Computed values

hexagonal Li5N2Ni (space group P6/mmm, No. 191) / DFT-r2SCAN / density: 2.33 g/cm³ / energy above competing phases: 27 meV/atom / cohesive energy: 3.17 eV/atom / states at Fermi level: 0.29 per eV per atom
trigonal As4CoNi3Sc (space group P3m1, No. 156) / r2SCAN+rVV10 / density: 7.15 g/cm³ / cohesive energy: 4.47 eV/atom / states at Fermi level: 0.499 per eV per atom
tetragonal Cu5InTe4 (space group P-42m, No. 111) / r2SCAN+rVV10 / density: 6.67 g/cm³ / energy above competing phases: 175 meV/atom / cohesive energy: 3.33 eV/atom / states at Fermi level: 0.15 per eV per atom
monoclinic Fe9Mn3O16 (space group Cm, No. 8) / r2SCAN+U / density: 4.95 g/cm³ / energy above competing phases: 4 meV/atom
orthorhombic CoCrP3PdSr (space group Pnnm, No. 58) / DFT-r2SCAN / density: 5.36 g/cm³ / energy above competing phases: 179 meV/atom / cohesive energy: 4.09 eV/atom / states at Fermi level: 0.33 per eV per atom
hexagonal CuGa3O5 (space group P63/mmc, No. 194) / DFT-r2SCAN / density: 6.10 g/cm³ / energy above competing phases: 66 meV/atom / cohesive energy: 4.72 eV/atom
monoclinic Ca3HfO5 (space group P21/c, No. 14) / DFT-r2SCAN / density: 5.19 g/cm³ / energy above competing phases: 43 meV/atom / cohesive energy: 6.40 eV/atom
orthorhombic F6SnZr (space group Cmce, No. 64), spin-restricted / r2SCAN+rVV10 / density: 4.87 g/cm³ / cohesive energy: 5.25 eV/atom; vs experimental value: F6SnZr (phase not stated): density = 4.21 g/cm³ (298 K)
tetragonal MnPt2 (space group I41/amd, No. 141) / DFT-r2SCAN / density: 16.51 g/cm³ / energy above competing phases: 1 meV/atom / cohesive energy: 5.46 eV/atom / states at Fermi level: 0.35 per eV per atom
orthorhombic nickel ditelluride (space group Pnnm, No. 58) / r2SCAN+rVV10 / density: 7.75 g/cm³ / energy above competing phases: 64 meV/atom / cohesive energy: 3.49 eV/atom / states at Fermi level: 0.57 per eV per atom; vs experimental value: NiTe2 (hexagonal, P-3m1): density = 7.575 g/cm³ (300 K)
hexagonal Li3O2 (space group P63/mmc, No. 194) / DFT-r2SCAN / density: 1.89 g/cm³ / energy above competing phases: 198 meV/atom / cohesive energy: 3.69 eV/atom / states at Fermi level: 0.35 per eV per atom
monoclinic O7RuV2 (space group C2/c, No. 15) / r2SCAN+rVV10 / density: 5.14 g/cm³ / energy above competing phases: 17 meV/atom / cohesive energy: 5.75 eV/atom
tetragonal N2TeTh2 (space group I4/mmm, No. 139) / r2SCAN+rVV10 / density: 9.42 g/cm³ / energy above competing phases: -360 meV/atom / cohesive energy: 7.08 eV/atom; vs experimental value: density = 9.44 g/cm³ ((Na0.25Bi0.75)2O2Cl type, X-ray density)
orthorhombic HfO7RuTa (space group Pna21, No. 33) / r2SCAN+rVV10 / density: 8.16 g/cm³ / energy above competing phases: 70 meV/atom / cohesive energy: 6.73 eV/atom
tetragonal CaIn2O6Ti (space group P42/mnm, No. 136) / DFT-r2SCAN / density: 5.34 g/cm³ / energy above competing phases: 253 meV/atom / cohesive energy: 5.26 eV/atom
monoclinic CuHfO3 (space group Cc, No. 9) / DFT-r2SCAN / density: 8.43 g/cm³ / energy above competing phases: 139 meV/atom / cohesive energy: 6.21 eV/atom
hexagonal Fe2Mo3O8 (space group P63mc, No. 186) / r2SCAN+U / density: 5.98 g/cm³ / energy above competing phases: 94 meV/atom; vs experimental value: density = 6.02 g/cm³ (kamiokite, X-ray density from cell)
Ca2C (space group C2/m), no spin / DFT-r2SCAN / density: 1.95 g/cm³ / cohesive energy: 4.02 eV/atom / states at Fermi level: 0.544 per eV per atom
orthorhombic La2N4W (space group Aea2, No. 41), spin-restricted / DFT-r2SCAN / density: 8.40 g/cm³ / cohesive energy: 6.36 eV/atom
orthorhombic CuGaO3 (space group Ibca, No. 73) / DFT-r2SCAN / density: 6.11 g/cm³ / energy above competing phases: 72 meV/atom / cohesive energy: 4.34 eV/atom
monoclinic yttrium zirconate (space group Cm, No. 8) / DFT-r2SCAN / density: 5.47 g/cm³ / cohesive energy: 7.39 eV/atom
Hf2Si (space group Fddd) / DFT-r2SCAN / density: 11.45 g/cm³ / energy above competing phases: 20 meV/atom / cohesive energy: 6.57 eV/atom / states at Fermi level: 0.36 per eV per atom; vs experimental value: Hf2Si (I4/mcm): density = 11.685 g/cm³ (X-ray)
monoclinic CaMgO5Rh2 (space group C2/m, No. 12) / DFT-r2SCAN / density: 6.06 g/cm³ / energy above competing phases: 55 meV/atom / cohesive energy: 5.11 eV/atom
cubic vanadium(II) phosphate (space group P4332, No. 212) / r2SCAN+U / density: 4.21 g/cm³ / energy above competing phases: 32 meV/atom